When InSc₃S₆ (R3, #146) is calculated with derived from HSE06, and from the study of doping limits (r2SCAN, against HSE06's band edges), the span between the two doping limits is 1.61 eV.